{"compound": "La₂Ag₂O₂TeSe", "space_group": "P4mm", "method": "GW (G0W0@r2SCAN)", "calculated least direct gap [eV]": 2.25, "quasiparticle weight at valence top": 0.78, "quasiparticle weight at conduction bottom": 0.80, "calculated band gap with spin-orbit coupling [eV]": 2.07, "calculated least direct gap with spin-orbit coupling [eV]": 2.07}
{"compound": "Sr₅Si₂N₆", "space_group": "C2/m", "method": "HSE", "calculated least direct gap [eV]": 3.10, "calculated band gap with spin-orbit coupling [eV]": 3.00}
{"compound": "C₅H₁₀CuO₆", "space_group": "P2₁", "method": "HSE", "calculated least direct gap [eV]": 4.87}
{"compound": "NbOsSb", "space_group": "F-43m", "method": "r²SCAN", "calculated least direct gap [eV]": 1.83, "calculated band gap with spin-orbit coupling [eV]": 0.44}
{"compound": "Ag₂Zn₂F₇", "space_group": "P-1", "method": "r²SCAN", "calculated least direct gap [eV]": 0.34}
{"compound": "CsYBe₂F₈", "space_group": "R32", "method": "HSE", "calculated least direct gap [eV]": 8.93, "calculated band gap with spin-orbit coupling [eV]": 8.83}
{"compound": "PmTmCl₃", "space_group": "C2/m", "method": "HSE", "remark": "4f levels left out", "calculated least direct gap [eV]": 1.27}
{"compound": "Ag₂Mg₃Br₈", "space_group": "C2/m", "method": "HSE", "calculated least direct gap [eV]": 4.20, "calculated band gap with spin-orbit coupling [eV]": 4.15}
{"compound": "AmPN3", "space_group": "C2221", "method": "HSE", "calculated least direct gap [eV]": 1.19}
{"compound": "Rb3Na2I3Cl2", "space_group": "I4/mmm", "method": "HSE", "calculated least direct gap [eV]": 4.74, "calculated band gap with spin-orbit coupling [eV]": 4.41, "calculated least direct gap with spin-orbit coupling [eV]": 4.41}
{"compound": "LiSrScBr6", "space_group": "P-31c", "method": "HSE", "calculated least direct gap [eV]": 4.64, "calculated band gap with spin-orbit coupling [eV]": 4.44, "calculated least direct gap with spin-orbit coupling [eV]": 4.50}
{"compound": "Cr₂Te₄O₁₁", "space_group": "P2₁/c", "method": "HSE", "calculated least direct gap [eV]": 3.76, "calculated band gap with spin-orbit coupling [eV]": 3.63}
{"compound": "WTeSe", "space_group": "P-3m1", "method": "HSE", "calculated least direct gap [eV]": 0.85, "calculated band gap with spin-orbit coupling [eV]": 0.58, "calculated least direct gap with spin-orbit coupling [eV]": 0.58}
{"compound": "Na₇Al(CO₃)₂(HCO₃)₂F₄", "space_group": "P-1", "method": "HSE", "calculated least direct gap [eV]": 7.04, "calculated band gap with spin-orbit coupling [eV]": 7.01}
{"compound": "C₁₂H₈AgN₃O₃S", "space_group": "P-1", "method": "HSE", "calculated least direct gap [eV]": 3.30, "calculated band gap with spin-orbit coupling [eV]": 3.15}
{"compound": "vacancy-ordered double perovskite Rb₂TiCl₆", "method": "r2SCAN+rVV10", "calculated least direct gap [eV]": 2.43}